| formula | space group | method | volume [Å³ per atom] |
|---|---|---|---|
| Pa₂SnO₆ | No. 162 | r2SCAN+rVV10 | 16.3 |